monoclinic BaSiS₃ (C2/m) | HSE06 hybrid DFT | atomic volume: 25.6 A^3/atom